Calculated properties

| Crystal | Symmetry | System | Functional | Remark | VBM depth below vacuum (semi-local functional) [eV] | CBM depth below vacuum (semi-local functional) [eV] |
|---|---|---|---|---|---|---|
| MgTi2O2(AsO4)2 | P21/c | (100) surface, against: Si | r²SCAN+rVV10 | - | 8.65 | 4.90 |
| cubic Cs6WO4TeF2 (100) | F-43m | - | r²SCAN+rVV10 | a learned potential puts a cut that couldn't be used 0.06 J/m² lower; the crystal distorts in a learned potential | 2.34 | 0.07 |
| tetragonal Cs2MgGeTe4 (110) | I-42m | - | r²SCAN+rVV10 | - | 3.15 | 2.08 |
| monoclinic HgZn(SH)SCl (001) | P21/m | - | r²SCAN+D3 | - | 7.06 | 5.13 |
| tetragonal cesium yttrium copper phosphide (Cs2YCuP2) | P-4m2 | (001)-oriented surface | r²SCAN+rVV10 | - | 1.18 | -0.08 |
| triclinic Sr4Bi2ScAlO12 (001) | P-1 | against: water | r²SCAN+rVV10 | from the mean of two faces 2.0 eV apart | 5.27 | 3.16 |
| orthorhombic magnesium mercury telluride (Mg2HgTe3) | Pnnm | (001)-oriented surface | r²SCAN+rVV10 | - | 5.60 | 4.04 |
| LiCd2InS4 | P2/m | (001) surface | DFT-r2SCAN | - | 6.69 | 5.11 |
| triclinic NbO2(NO3) | P-1 | (010)-oriented surface | r²SCAN+rVV10 | - | 8.70 | 5.85 |
| monoclinic LaYO2(CN2) | P21/m | (111)-oriented surface | r²SCAN+rVV10 | - | 5.51 | 1.51 |
| GaAl3O6 | R3 | (11-20) surface | DFT-r2SCAN | a learned potential puts a cut that couldn't be used 0.50 J/m² lower | 8.64 | 2.87 |
| PbThO4 | P21/c | (21-1) surface | r²SCAN+rVV10 | - | 7.08 | 5.44 |
| trigonal Hf2(CN2)N2 (10-11) | P-3m1 | - | r²SCAN+rVV10 | - | 5.79 | 2.97 |
| tetragonal Zn11Se10Cl2 (001) | P-4m2 | - | r²SCAN+rVV10 | - | 6.58 | 4.59 |
| rhombohedral thallium neodymium selenide (TlNdSe2) | R-3m | (0001)-oriented surface | r²SCAN+rVV10 | 4f levels left out | 3.90 | 2.74 |
| orthorhombic magnesium boride (MgB4) | Pnma | (210)-oriented surface | r²SCAN+rVV10 | about 1.6 eV less on a face of like energy | 3.82 | 3.38 |
| rhombohedral sodium lanthanum telluride (NaLaTe2) | R-3m | (0001)-oriented surface | r²SCAN+rVV10 | about 1.2 eV more on a face of like energy | 3.89 | 2.13 |
| orthorhombic Li2SnTeO6 (100) | Pnn2 | - | r²SCAN+rVV10 | - | 8.13 | 5.00 |
| monoclinic niobium rhenium oxide (NbReO6) | P21/m | (001)-oriented surface | r²SCAN+rVV10 | - | 7.65 | 6.32 |
| tetragonal lead thorium oxide (Pb2ThO4) | I4/mmm | (001)-oriented surface, against: GaAs | r²SCAN+rVV10 | - | 4.49 | 2.20 |
| vacancy-ordered double perovskite K2TiCl6 (111) | - | - | r²SCAN+rVV10 | - | 7.00 | 4.65 |
| triclinic copper indium aluminum fluoride (CuIn2Al2F15) | P-1 | (11-2)-oriented surface | r²SCAN+rVV10 | - | 10.47 | 8.66 |
| monoclinic Ca2HfGeO6 (001) | P21/c | against: GaAs | DFT-r2SCAN | from the mean of two faces 1.8 eV apart; about 1.4 eV more on a face of like energy | 5.74 | 0.60 |
| tetragonal sodium zinc silicide (Na2ZnSi5) | I-42d | (110)-oriented surface, atoms: as cut | r²SCAN+rVV10 | - | 4.42 | 3.88 |
| monoclinic Mg3Mn2(CN2)5 (100) | C2/m | against: CdTe | r²SCAN+rVV10 | - | 4.63 | 2.31 |
| tetragonal CrGeO5 (001) | P4/n | - | r²SCAN+rVV10 | - | 8.34 | 7.25 |
| CsLi4AlAs2S | Ibam | (010) surface | r²SCAN+rVV10 | - | 1.21 | -0.68 |
| orthorhombic strontium platinum oxide (SrPtO3) | Pbca | (010)-oriented surface | DFT-r2SCAN | - | 4.05 | 1.75 |
| orthorhombic lead niobium molybdenum sulfide (PbNb2Mo4S12) | Pnnm | (010)-oriented surface, against: TiO2 | r²SCAN+rVV10 | - | 4.61 | 3.69 |
| hexagonal Rb3Al2H3F6 (10-10) | P63/m | - | r²SCAN+rVV10 | - | 4.99 | 0.42 |
| monazite LaPO4 (110) | - | against: GaN | DFT-r2SCAN | - | 7.45 | 2.06 |
| wolframite-type ScNbO4 | P2/c | (010) surface | r²SCAN+rVV10 | - | 7.36 | 3.37 |